Computed values

PBEsol run on magnesium zinc oxide Mg4Zn3O7 (R-3m), R-3m ordering, 29% unlike pairs finished: energy measured from that of the R-3m ordering with an unlike-pair fraction of 43% = 1.293 meV per atom